α-cristobalite SiO2(101) with a single-silanol density of 4.9 nm⁻², gain peak (mostly the symmetric C-H stretch of CH3 bonded to In) in the infrared difference spectrum (after less before, reacting groups only, field normal to the surface, 20 cm-1 line width) of the step O-H* + InMe3 → O-InMe2* + CH4, 1.6 nm² cell by r2SCAN+rVV10 (remark: not checked against measurements; the product may have lower forms) => ΔIIR gained per cell (equal-height single line) 2.9 km/mol
H-terminated 4H-SiC(0001) (one H per surface Si atom), gain peak (mostly the symmetric C-H stretch of CH3 bonded to Si) in the infrared difference spectrum (after less before, reacting groups only, field normal to the surface, 20 cm-1 line width) of the step Si-H* + SiMe3(NMe2) → Si-SiMe3* + HNMe2, 1.0 nm² cell by r2SCAN+rVV10 (remark: not checked against measurements; the product may have lower forms) => ΔIIR gained per cell (equal-height single line) 17 km/mol
H-passivated Si(100)-2×1 surface made up of H–Si–Si–H dimers, gain peak (mostly the Si-H stretch of SiH bonded to three Si) in the infrared difference spectrum (after less before, reacting groups only, field normal to the surface, 20 cm-1 line width) of the step Si-H* + SiMe3Cl → Si-SiMe3* + HCl, 1.2 nm² cell by r2SCAN+rVV10 (remark: not checked against measurements; this method's intensities are noisy on Si and Ge, and weak ones by twofold or more; the product may have lower forms) => ΔIIR gained per cell (equal-height single line) 12 km/mol
bare Ru(0001), gain peak (mostly the C-H stretch of CH3 bonded to N; the 4th highest in wavenumber of 4 such) in the infrared difference spectrum (after less before, reacting groups only, field normal to the surface, 20 cm-1 line width) of the step Hf(NMe2)4 → Hf(NMe2)3* + NMe2*, 1.0 nm² cell by r2SCAN+rVV10 (remark: not checked against measurements; the product may have lower forms) => ΔIIR gained per cell (equal-height single line) 1.3 km/mol
β-Si3N4(0001) covered with NH2 (6.0 nm⁻²) and NH (6.0 nm⁻²), gain peak (mostly the symmetric C-H stretch of CH3 bonded to C) in the infrared difference spectrum (after less before, reacting groups only, field normal to the surface, 20 cm-1 line width) of the step N-H* + Si(nPr)Cl3 → N-Si(nPr)Cl2* + HCl, 1.5 nm² cell by r2SCAN+rVV10 (remark: not checked against measurements; the product may have lower forms) => ΔIIR gained per cell (equal-height single line) 8.3 km/mol
otherwise hydrogen-terminated Ge(110) surface, gain peak (mostly the Ge-H stretch of GeH bonded to three Ge) in the infrared difference spectrum (after less before, reacting groups only, field normal to the surface, 20 cm-1 line width) of the step GeH4(g) → GeH3* + H* (at two bonded surface atoms (bare Ge and bare Ge)), 1.4 nm² cell by r2SCAN+rVV10 (remark: not checked against measurements; this method's intensities are noisy on Si and Ge, and weak ones by twofold or more; the product may have lower forms) => ΔIIR gained per cell (equal-height single line) 21 km/mol
hydroxylated α-Al2O3(0001), with 15.3 bridging OH per nm², gain peak (mostly the antisymmetric C-H stretch of CH3 bonded to C; the lower in wavenumber of 2 such) in the infrared difference spectrum (after less before, reacting groups only, field normal to the surface, 20 cm-1 line width) of the step O-H* + Hf(MeCp)2Me(OMe) → O-Hf(MeCp)2(OMe)* + CH4, 1.4 nm² cell by r2SCAN+rVV10 (remark: not checked against measurements; the product may have lower forms) => ΔIIR gained per cell (equal-height single line) 14 km/mol
hydroxylated monoclinic HfO2(-111), with 2.3 terminal OH and 2.3 bridging OH per nm², gain peak (mostly the symmetric C-H stretch of CH3 bonded to O; the higher in wavenumber of 2 such) in the infrared difference spectrum (after less before, reacting groups only, field normal to the surface, 20 cm-1 line width) of the step O-H* + Hf(OMe)4 → O-Hf(OMe)3* + MeOH, 1.3 nm² cell by r2SCAN+rVV10 (remark: not checked against measurements; the product may have lower forms) => ΔIIR gained per cell (equal-height single line) 39 km/mol